Simulation summary

Task: estimate the r2SCAN result for a Zn atom (bonded to 4 O; 3.08 Å from the defect) at interstitial H (charge -1; as H on metal; nearest metals Zn at 1.7 Å, In at 2.0 Å, Zn at 2.4 Å, Zn at 3.1 Å and Ga at 3.3 Å) in amorphous 1:1:4 indium-gallium-zinc oxide (remark: not checked against measurements; a learned potential made the glass; usually not the lowest form at this charge; without the cell's charged background, about 0.2 eV higher per unit of positive charge; with the core hole its sign may differ).
Answer: Zn 1s binding energy shift in the initial-state approximation, relative to the Zn mean in the pristine film -0.11 eV and initial-state zinc 1s core-electron binding energy minus that of the same atom without the defect -0.07 eV

Task: estimate the r2SCAN result for a Zn atom (bonded to 4 O; 3.89 Å from the defect) at an O vacancy (charge +2; the missing O was bonded to 4 Zn; nearest metals Zn at 1.9 Å, Zn at 2.0 Å, Zn at 2.1 Å, Zn at 2.5 Å and Zn at 2.9 Å) in indium zinc oxide (amorphous, 1 In per 5 Zn) (remark: not checked against measurements; a learned potential made the glass; without the cell's charged background, about 0.2 eV higher per unit of positive charge; with the core hole its sign may differ).
Answer: Zn 1s binding energy shift in the initial-state approximation, relative to the Zn mean in the pristine film 0.17 eV and initial-state zinc 1s core-electron binding energy minus that of the same atom without the defect -0.08 eV

Task: estimate the r2SCAN result for a Zn atom (bonded to 4 O; 3.37 Å from the defect) at interstitial H (charge -1; as H on metal; nearest metals Ga at 1.6 Å, Zn at 2.1 Å, In at 3.1 Å, Zn at 3.2 Å and In at 3.3 Å) in amorphous In-Ga-Zn oxide (In:Ga:Zn = 3:1:2) (remark: not checked against measurements; a learned potential made the glass; usually not the lowest form at this charge; includes a lasting rearrangement of the glass; without the cell's charged background, about 0.2 eV higher per unit of positive charge; with the core hole its sign may differ).
Answer: Zn 1s binding energy shift in the initial-state approximation, relative to the Zn mean in the pristine film -0.38 eV and initial-state zinc 1s core-electron binding energy minus that of the same atom without the defect 0.06 eV

Task: estimate the r2SCAN result for a Zn atom (bonded to 3 O; 2.26 Å from the defect) at interstitial H (charge -1; as H on metal; nearest metals In at 1.9 Å, Zn at 2.1 Å, Ga at 2.1 Å, Zn at 2.3 Å and In at 3.1 Å) in amorphous InGaZnO<sub>4</sub> (remark: not checked against measurements; a learned potential made the glass; usually not the lowest form at this charge; without the cell's charged background, about 0.2 eV higher per unit of positive charge; with the core hole its sign may differ).
Answer: Zn 1s binding energy shift in the initial-state approximation, relative to the Zn mean in the pristine film 0.68 eV and initial-state zinc 1s core-electron binding energy minus that of the same atom without the defect -0.12 eV

Q: What does r2SCAN give for a Zn atom (bonded to 5 O; 2.37 Å from the defect) at interstitial H (charge -1; as a hydroxyl; nearest metals Zn at 2.4 Å, Zn at 2.4 Å, Zn at 2.5 Å, In at 2.7 Å and In at 3.0 Å) in indium zinc oxide (amorphous, 1 In per 1 Zn) (remark: not checked against measurements; a learned potential made the glass; it may ionize in a larger cell; metals trap two of the electrons, and in HSE06 such forms are almost never as stable as charge +1; without the cell's charged background, about 0.2 eV higher per unit of positive charge; with the core hole its sign may differ)?
A: The Zn 1s binding energy shift in the initial-state approximation, relative to the Zn mean in the pristine film is 0.23 eV and the initial-state zinc 1s core-electron binding energy minus that of the same atom without the defect is 0.01 eV.

Task: estimate the r2SCAN result for a Zn atom (with a share of the trapped electrons; neighbours O at 1.98, 2.00 and 2.00 Å; nearest metal Ga at 2.33 Å; 4.2 Å from the defect) at interstitial H (charge -1; as a hydroxyl; nearest metals Zn at 2.3 Å, Ga at 2.3 Å, Ga at 2.5 Å, Ga at 3.2 Å and Zn at 3.3 Å) in gallium zinc oxide (amorphous, 1 Ga per 1 Zn) (remark: not checked against measurements; a learned potential made the glass; it may ionize in a larger cell; metals trap two of the electrons, and in HSE06 such forms are almost never as stable as charge +1; includes a lasting rearrangement of the glass; without the cell's charged background, about 0.2 eV higher per unit of positive charge; with the core hole its sign may differ).
Answer: Zn 1s binding energy shift in the initial-state approximation, relative to the Zn mean in the pristine film 0.17 eV and initial-state zinc 1s core-electron binding energy minus that of the same atom without the defect -0.13 eV

Task: estimate the r2SCAN result for a Zn atom (bonded to 4 O; 3.78 Å from the defect) at an O vacancy (charge 0; the missing O was bonded to 1 In, 1 Ga and 2 Zn; nearest metals In at 1.5 Å, Ga at 1.8 Å, Zn at 1.8 Å, Zn at 2.8 Å and Ga at 3.7 Å) in amorphous 2:1:1 indium-gallium-zinc oxide (remark: not checked against measurements; a learned potential made the glass; with the core hole its sign may differ).
Answer: Zn 1s binding energy shift in the initial-state approximation, relative to the Zn mean in the pristine film -0.15 eV and initial-state zinc 1s core-electron binding energy minus that of the same atom without the defect -0.13 eV

Task: estimate the r2SCAN result for a Zn atom (bonded to 4 O; 3.89 Å from the defect) at interstitial H (charge +1; as a hydroxyl; nearest metals Ga at 2.4 Å, Zn at 2.6 Å, Zn at 2.7 Å, Zn at 2.8 Å and Ga at 3.2 Å) in amorphous 1:3:6 indium-gallium-zinc oxide (remark: not checked against measurements; a learned potential made the glass; without the cell's charged background, about 0.2 eV higher per unit of positive charge; with the core hole its sign may differ).
Answer: Zn 1s binding energy shift in the initial-state approximation, relative to the Zn mean in the pristine film 0.03 eV and initial-state zinc 1s core-electron binding energy minus that of the same atom without the defect 0.10 eV

Task: estimate the r2SCAN result for a Zn atom (bonded to 4 O; 3.25 Å from the defect) at interstitial H (charge -1; as a hydroxyl; nearest metals Zn at 2.5 Å, Zn at 2.7 Å, Zn at 2.8 Å, Ga at 2.9 Å and Ga at 3.0 Å) in gallium zinc oxide (amorphous, 1 Ga per 2 Zn) (remark: not checked against measurements; a learned potential made the glass; it may ionize in a larger cell; metals trap two of the electrons, and in HSE06 such forms are almost never as stable as charge +1; without the cell's charged background, about 0.2 eV higher per unit of positive charge; with the core hole its sign may differ).
Answer: Zn 1s binding energy shift in the initial-state approximation, relative to the Zn mean in the pristine film -0.26 eV and initial-state zinc 1s core-electron binding energy minus that of the same atom without the defect -0.07 eV

Task: estimate the r2SCAN result for a Zn atom (bonded to 4 O; 2.41 Å from the defect) at interstitial H (charge -1; as a hydroxyl; nearest metals Zn at 2.4 Å, Zn at 2.4 Å, Zn at 2.4 Å, Ga at 2.9 Å and Zn at 2.9 Å) in amorphous Ga-Zn oxide (Ga:Zn = 1:5) (remark: not checked against measurements; a learned potential made the glass; metals trap two of the electrons, and in HSE06 such forms are almost never as stable as charge +1; without the cell's charged background, about 0.2 eV higher per unit of positive charge; with the core hole its sign may differ).
Answer: Zn 1s binding energy shift in the initial-state approximation, relative to the Zn mean in the pristine film 0.03 eV and initial-state zinc 1s core-electron binding energy minus that of the same atom without the defect 0.18 eV

Task: estimate the r2SCAN result for a Zn atom (bonded to 5 O; 3.86 Å from the defect) at an O vacancy holding one H (charge -1; as H on metal; the missing O was bonded to 1 In, 2 Ga and 1 Zn; nearest metals Zn at 1.5 Å, Ga at 1.8 Å, Ga at 2.1 Å, Zn at 2.6 Å and In at 3.6 Å) in amorphous In-Ga-Zn oxide (In:Ga:Zn = 2:3:1) (remark: not checked against measurements; a learned potential made the glass; metals trap two of the electrons, and in HSE06 such forms are almost never as stable as charge +1; without the cell's charged background, about 0.2 eV higher per unit of positive charge; with the core hole its sign may differ).
Answer: Zn 1s binding energy shift in the initial-state approximation, relative to the Zn mean in the pristine film 0.02 eV and initial-state zinc 1s core-electron binding energy minus that of the same atom without the defect 0.10 eV

Task: estimate the r2SCAN result for a Zn atom (bonded to 4 O; 3.21 Å from the defect) at an O vacancy holding one H (charge +1; as H on metal; the missing O was bonded to 3 In and 1 Zn; nearest metals In at 1.9 Å, Zn at 2.0 Å, In at 2.5 Å, In at 3.1 Å and Zn at 3.5 Å) in amorphous 4:2:3 indium-gallium-zinc oxide (remark: not checked against measurements; a learned potential made the glass; without the cell's charged background, about 0.2 eV higher per unit of positive charge; with the core hole its sign may differ).
Answer: Zn 1s binding energy shift in the initial-state approximation, relative to the Zn mean in the pristine film -0.30 eV and initial-state zinc 1s core-electron binding energy minus that of the same atom without the defect -0.40 eV

Task: estimate the r2SCAN result for a Zn atom (bonded to 5 O; 3.73 Å from the defect) at an O vacancy holding one H (charge +1; as H on metal; the missing O was bonded to 2 In, 1 Ga and 1 Zn; nearest metals Zn at 1.9 Å, In at 2.2 Å, Ga at 2.4 Å, In at 2.6 Å and Zn at 3.1 Å) in amorphous 2:1:2 indium-gallium-zinc oxide (remark: not checked against measurements; a learned potential made the glass; without the cell's charged background, about 0.2 eV higher per unit of positive charge; with the core hole its sign may differ).
Answer: Zn 1s binding energy shift in the initial-state approximation, relative to the Zn mean in the pristine film -0.11 eV and initial-state zinc 1s core-electron binding energy minus that of the same atom without the defect 0.00 eV

Q: What does r2SCAN give for a Zn atom (bonded to 4 O; 3.03 Å from the defect) at interstitial H (charge -1; as a hydroxyl; nearest metals Zn at 2.4 Å, Zn at 2.4 Å, Zn at 2.5 Å, Ga at 2.8 Å and In at 3.0 Å) in amorphous 1:1:2 indium-gallium-zinc oxide (remark: not checked against measurements; a learned potential made the glass; it may ionize in a larger cell; metals trap two of the electrons, and in HSE06 such forms are almost never as stable as charge +1; without the cell's charged background, about 0.2 eV higher per unit of positive charge; with the core hole its sign may differ)?
A: The Zn 1s binding energy shift in the initial-state approximation, relative to the Zn mean in the pristine film is -0.44 eV and the initial-state zinc 1s core-electron binding energy minus that of the same atom without the defect is 0.10 eV.

Q: What does r2SCAN give for a Zn atom (bonded to 4 O; 3.18 Å from the defect) at interstitial H (charge -1; as a hydroxyl; nearest metals Ga at 2.5 Å, Ga at 2.6 Å, Ga at 2.9 Å, Ga at 3.0 Å and Zn at 3.2 Å) in amorphous 1:2:1 indium-gallium-zinc oxide (remark: not checked against measurements; a learned potential made the glass; metals trap two of the electrons, and in HSE06 such forms are almost never as stable as charge +1; without the cell's charged background, about 0.2 eV higher per unit of positive charge; with the core hole its sign may differ)?
A: The Zn 1s binding energy shift in the initial-state approximation, relative to the Zn mean in the pristine film is 0.04 eV and the initial-state zinc 1s core-electron binding energy minus that of the same atom without the defect is -0.01 eV.

Task: estimate the r2SCAN result for a Zn atom (bonded to 4 O; 3.05 Å from the defect) at interstitial H (charge +1; as a hydroxyl; nearest metals Zn at 2.5 Å, In at 2.5 Å, Ga at 2.6 Å, Zn at 2.7 Å and Zn at 3.0 Å) in amorphous 5:1:6 indium-gallium-zinc oxide (remark: not checked against measurements; a learned potential made the glass; includes a lasting rearrangement of the glass; without the cell's charged background, about 0.2 eV higher per unit of positive charge; with the core hole its sign may differ).
Answer: Zn 1s binding energy shift in the initial-state approximation, relative to the Zn mean in the pristine film 0.00 eV and initial-state zinc 1s core-electron binding energy minus that of the same atom without the defect 0.09 eV

Q: What does r2SCAN give for a Zn atom (bonded to 4 O; 3.56 Å from the defect) at interstitial H (charge -1; as H on metal; nearest metals Zn at 1.6 Å, Zn at 1.8 Å, Zn at 1.8 Å, Zn at 2.5 Å and Zn at 3.3 Å) in amorphous In-Zn oxide (In:Zn = 1:3) (remark: not checked against measurements; a learned potential made the glass; usually not the lowest form at this charge; without the cell's charged background, about 0.2 eV higher per unit of positive charge; with the core hole its sign may differ)?
A: The Zn 1s binding energy shift in the initial-state approximation, relative to the Zn mean in the pristine film is 0.11 eV and the initial-state zinc 1s core-electron binding energy minus that of the same atom without the defect is -0.19 eV.

Task: estimate the r2SCAN result for a Zn atom (neighbours O at 1.91, 1.95 and 2.09 Å; H at 1.67 Å; nearest metal Zn at 2.91 Å; 1.67 Å from the defect) at interstitial H (charge -1; as H on metal; nearest metals Zn at 1.7 Å, In at 2.0 Å, Zn at 3.0 Å, In at 3.0 Å and Zn at 3.5 Å) in amorphous In-Ga-Zn oxide (In:Ga:Zn = 2:1:3) (remark: not checked against measurements; a learned potential made the glass; usually not the lowest form at this charge; without the cell's charged background, about 0.2 eV higher per unit of positive charge; with the core hole its sign may differ).
Answer: Zn 1s binding energy shift in the initial-state approximation, relative to the Zn mean in the pristine film -0.08 eV and initial-state zinc 1s core-electron binding energy minus that of the same atom without the defect 0.01 eV

Task: estimate the r2SCAN result for a Zn atom (bonded to 5 O; 3.87 Å from the defect) at an O vacancy (charge +2; the missing O was bonded to 1 In, 1 Ga and 1 Zn; nearest metals Zn at 1.7 Å, Ga at 2.0 Å, In at 2.3 Å, Ga at 2.6 Å and Ga at 2.8 Å) in amorphous In-Ga-Zn oxide (In:Ga:Zn = 1:3:2) (remark: not checked against measurements; a learned potential made the glass; without the cell's charged background, about 0.2 eV higher per unit of positive charge; with the core hole its sign may differ).
Answer: Zn 1s binding energy shift in the initial-state approximation, relative to the Zn mean in the pristine film 0.24 eV and initial-state zinc 1s core-electron binding energy minus that of the same atom without the defect 0.10 eV

Q: What does r2SCAN give for a Zn atom (neighbours O at 1.90, 1.94, 1.97 and 2.01 Å; nearest metal Ga at 2.67 Å; 2.49 Å from the defect) at interstitial H (charge +1; as a hydroxyl; nearest metals Zn at 2.3 Å, Zn at 2.5 Å, In at 2.7 Å, Ga at 2.9 Å and Ga at 3.0 Å) in amorphous 2:2:1 indium-gallium-zinc oxide (remark: not checked against measurements; a learned potential made the glass; includes a lasting rearrangement of the glass; without the cell's charged background, about 0.2 eV higher per unit of positive charge; with the core hole its sign may differ)?
A: The Zn 1s binding energy shift in the initial-state approximation, relative to the Zn mean in the pristine film is 0.45 eV and the initial-state zinc 1s core-electron binding energy minus that of the same atom without the defect is 0.45 eV.